Computed values

* subsurface interstitial O under the Ir(100) surface, 1.7 O atoms/nm², most stable site 2.15 to 4.3 Å deep: rev-vdW-DF2 (remark: the real surface reconstructs, unlike this one) lowest of three vibrational eigenfrequencies with only the O atom free to move 598 cm⁻¹, intermediate frequency among the three frozen-host vibrational modes of the oxygen atom 631 cm⁻¹, highest of three vibrational eigenfrequencies with only the O atom free to move 635 cm⁻¹